| Compound | Case | Method | Remark | Result |
|---|---|---|---|---|
| surface-bound SiH₃N(CH₃)₂ on PtSi (011) in the b < a < c axis setting, Si-terminated | - | optB88-vdW//rev-vdW-DF2 | the same calculation in rev-vdW-DF2 missed its lab check | energy of adsorption (negative = exothermic) -1.43 eV; formation energy with CH₄(g), NH₃(g), SiH₄(g) and H₂(g) as reference species 0.15 eV |
| SiMe3Cl adsorbed on Ge(100)-(2×1), with one Cl on each dimer atom | coverage 0.78 per nm², intact | RPBE-D3//r2SCAN+rVV10 | not checked against measurements | adsorption energy, defined as E(adsorbate/surface) − E(surface) − E(free adsorbate) -0.28 eV |
| Ni(PF3)4 adsorbed on Si-terminated NiSi2(111) | - | optB88-vdW//rev-vdW-DF2 | the same calculation in rev-vdW-DF2 missed its lab check | energy of adsorption (negative = exothermic) -0.68 eV; E_form using solid Ni and HF, PH₃ and H₂ gases as references -8.74 eV |
| RuCp2 adsorbed on Si(111), with one H on each top Si atom | coverage 0.87 per nm², intact | r2SCAN+rVV10 | not checked against measurements | adsorption energy, defined as E(adsorbate/surface) − E(surface) − E(free adsorbate) -0.39 eV |
| InMe3 adsorbed on β-Si3N4(0001) with 6.0 NH2 and 6.0 NH per nm² | coverage 0.67 per nm², intact | ωB97M-V//r2SCAN+rVV10 | not checked against measurements | adsorption energy, defined as E(adsorbate/surface) − E(surface) − E(free adsorbate) -1.08 eV |
| SiMe3(OMe) adsorbed on Ir(111), with a quarter layer of O in fcc hollows (2×2) | coverage 0.98 per nm², intact | r2SCAN+rVV10 | not checked against measurements; a bond of the surface opens | adsorption energy, defined as E(adsorbate/surface) − E(surface) − E(free adsorbate) -0.91 eV |
| NH₃ + bare wurtzite ZnO(101̄0) system | coverage 0.75 per nm², intact | RPBE-D3//r2SCAN+rVV10 | - | adsorption energy, defined as E(adsorbate/surface) − E(surface) − E(free adsorbate) -1.39 eV |
| SiCl2F2 adsorbed on Ni/Si-terminated NiSi(111) | - | rev-vdW-DF2 | this method missed its lab check | energy of adsorption (negative = exothermic) -0.34 eV; formation energy with HF(g), SiH₄(g), HCl(g) and H₂(g) as reference species -4.47 eV |
| Al(C₂H₅)₂Cl adsorbate on γ-phase TiAl(110) with Al termination | - | rev-vdW-DF2 | this method missed its lab check; some starts fell apart, so it may be short-lived | energy of adsorption (negative = exothermic) -1.50 eV; E_form using solid Al and CH₄, HCl and H₂ gases as references 0.23 eV |
| atomic Br adsorbed on bare NiAl(110) | coverage 1.08 per nm² | r2SCAN+rVV10 | this method missed its lab check | adsorption energy, defined as E(adsorbate/surface) − E(surface) − E(free adsorbate) -3.09 eV; adsorption energy referenced to half a gas-phase Br₂ molecule -1.92 eV |
| CHCOH adsorbed on Ru(0001) | - | RPBE//rev-vdW-DF2 | the same calculation in rev-vdW-DF2 missed its lab check | energy of adsorption (negative = exothermic) -2.76 eV; formation energy referenced to gas-phase CH₄, H₂O and H₂ 2.88 eV |
| SiHMe3 adsorbed on AlN(0001), with NH2 on three in four of the top Al atoms and NH3 on the rest | coverage 1.00 per nm², intact | r2SCAN+rVV10 | not checked against measurements; the slab has an unscreened polarization field | adsorption energy, defined as E(adsorbate/surface) − E(surface) − E(free adsorbate) -0.35 eV |
| Mo(110) with adsorbed SiI(CH₃)₃ | - | rev-vdW-DF2 | this method missed its lab check | energy of adsorption (negative = exothermic) -1.13 eV; formation energy with CH₄(g), SiH₄(g), HI(g) and H₂(g) as reference species -1.34 eV |
| Hf(OMe)4 adsorbed on bare monoclinic WO3(001) | coverage 0.92 per nm², intact | r2SCAN+rVV10 | not checked against measurements; partly dissociated, with a bond stretched by over 18%; counts from the monomer, though the vapour can be largely dimers | adsorption energy, defined as E(adsorbate/surface) − E(surface) − E(free adsorbate) -2.67 eV |
| benzotriazole adsorbed on bare α-MoO3(010) | coverage 0.77 per nm², intact | r2SCAN+rVV10 | the gap nearly closes, so it's sensitive to the cell and method | adsorption energy, defined as E(adsorbate/surface) − E(surface) − E(free adsorbate) -0.46 eV |
| TaF₅ on amorphous HfO₂ with 6.7 OH/nm² | coverage 0.84 per nm², intact | r2SCAN+rVV10 | not checked against measurements; one small patch, and a learned potential made the glass; counts from the monomer, though the vapour can be largely dimers | adsorption energy, defined as E(adsorbate/surface) − E(surface) − E(free adsorbate) -2.56 eV |
| SiMe3(NEt2) adsorbed on bare Cu2O(111) | coverage 0.81 per nm², intact | HSE06-D3//r2SCAN+rVV10 | not checked against measurements; the surface is metastable, as it has a lower form | adsorption energy, defined as E(adsorbate/surface) − E(surface) − E(free adsorbate) -1.69 eV |
| OH adsorbed on freestanding monolayer h-BN | coverage 0.74 per nm², intact | ωB97M-V//r2SCAN+rVV10 | not checked against measurements | adsorption energy, defined as E(adsorbate/surface) − E(surface) − E(free adsorbate) -0.11 eV |
| ring species cyclo[C(CH₂CH₃)(SiH₃)CHCHCHCH] adsorbed on Si-terminated IrSi(011), axes ordered b < a < c | - | rev-vdW-DF2 | this method missed its lab check | energy of adsorption (negative = exothermic) -1.76 eV; formation energy referenced to gas-phase CH₄, SiH₄ and H₂ 5.46 eV |
| AlEt3 adsorbed on amorphous SiO2 with 4.1 Si-CH3 per nm² | coverage 0.69 per nm², intact | rev-vdW-DF2//r2SCAN+rVV10 | not checked against measurements; one small patch, and a learned potential made the glass; counts from the monomer, though the vapour can be largely dimers; at best metastable, as a reacted form is lower in r2SCAN+rVV10 | adsorption energy, defined as E(adsorbate/surface) − E(surface) − E(free adsorbate) -0.87 eV |
| MoO₂Cl₂ on a fluorinated bixbyite Y₂O₃(111) slab with 3.1 F in bridging sites per nm² | coverage 0.52 per nm², intact | RPBE-D3//r2SCAN+rVV10 | not checked against measurements; at best metastable, as a reacted form is lower in r2SCAN+rVV10 | adsorption energy, defined as E(adsorbate/surface) − E(surface) − E(free adsorbate) -1.82 eV |
| SiCl2 adsorbed on Si-terminated Mo3Si(110) | - | optB88-vdW//rev-vdW-DF2 | the same calculation in rev-vdW-DF2 missed its lab check | energy of adsorption (negative = exothermic) -2.33 eV; formation energy referenced to gas-phase HCl, SiH₄ and H₂ -2.58 eV |
| ZrCl₄ on Cl-terminated Si₀.₅Ge₀.₅(100)-(2×1), with one Cl per dimer atom | coverage 0.82 per nm², intact | rev-vdW-DF2//r2SCAN+rVV10 | not checked against measurements; one random arrangement of the alloy | adsorption energy, defined as E(adsorbate/surface) − E(surface) − E(free adsorbate) -0.31 eV |
| SiBr2I2 adsorbed on Si-terminated hexagonal MoSi2(10-11) | - | optB88-vdW//rev-vdW-DF2 | the same calculation in rev-vdW-DF2 missed its lab check | energy of adsorption (negative = exothermic) -0.81 eV; formation energy with HBr(g), SiH₄(g), HI(g) and H₂(g) as reference species -3.71 eV |